Calculated properties

| Compound | Space group | Theory | Remark | Result | experimental value |
|---|---|---|---|---|---|
| trigonal NaTi₂Se₂S | P-3m1 | r²SCAN | - | largest atomic moment 0.67 μB; magnetisation 0.00 T; size of the spin polarisation at Fermi level 0.0 %; lead of parallel spins over the best other order -29.5 meV per magnetic atom | - |
| LaCoIr3B4 | P2 | r²SCAN | - | largest atomic moment 0.55 μB; magnetisation 0.00 T; size of the spin polarisation at Fermi level 0.0 %; lead of parallel spins over the best other order -3 meV per magnetic atom | - |
| hexagonal SrMn₄Bi₃Te₂ | P-6m2 | r²SCAN | the magnetic order is undecided | largest atomic moment 4.38 μB; magnetisation 0.73 T; size of the spin polarisation at Fermi level 38 %; lead of parallel spins over the best other order 0.0 meV per magnetic atom | - |
| cubic LaFeO₃ | Im-3 | r2SCAN+U | - | largest atomic moment 3.91 μB; magnetisation 0.00 T; lead of parallel spins over the best other order -269 meV per magnetic atom | LaFeO3 (Pnma): ordered moment = 4.6 μB (for Fe), saturation magnetisation = 0.008294 T (weak ferromagnetism of canted antiferromagnet) |
| tetragonal BeMnCl₄ | I-4 | r2SCAN+U | - | largest atomic moment 4.37 μB; magnetisation 0.00 T; lead of parallel spins over the best other order -1 meV per magnetic atom | - |
| Rb2MnCl2F4 | I4/mmm | r2SCAN+U | - | largest atomic moment 2.59 μB; magnetisation 0.00 T; lead of parallel spins over the best other order -1 meV per magnetic atom | - |
| tetragonal KBiV₂O₆ | I4mm | r2SCAN+U | - | largest atomic moment 0.71 μB; magnetisation 0.00 T; lead of parallel spins over the best other order -9 meV per magnetic atom | - |
| orthorhombic Rb₂Mn₃SnAs₄ | C222 | r2SCAN+rVV10 | the magnetic order is undecided | largest atomic moment 4.10 μB; magnetisation 0.23 T; lead of parallel spins over the best other order -323 meV per magnetic atom | - |